First-principles data

At the HSE06-D3(BJ)//r²SCAN+rVV10 level, the reaction O-SiCl3* + H2O → O-SiCl2(OH)* + HCl (co-reactant's ligand exchange; following O-H* + SiCl4 → O-SiCl3* + HCl; the grafted Si is bonded to one O of the surface) on a-SiO2 surface, OH coverage 4.1 nm⁻² (1.45 nm² cell) (remark: r2SCAN+rVV10 missed its lab check on barriers; a higher saddle may lie on the way; one patch of a glass that a learned potential made) shows a forward reaction barrier from the adsorbed state of 0.86 eV, an energy of the transition state above the separated reactants of 0.34 eV and an energy barrier of the reverse surface reaction, from adsorbed products of 0.69 eV.
According to rev-vdW-DF2//r²SCAN+rVV10, the reaction H* + H* → H2(g) (recombinative desorption) at the two atoms of one dimer (Si-H and Si-H) on otherwise Cl-saturated Si(001)(2×1) (2.36 nm² cell) (remark: r2SCAN+rVV10 missed its lab check on barriers) has an energy barrier of 2.50 eV and an energy barrier of the reverse surface reaction, from adsorbed products of 0.58 eV.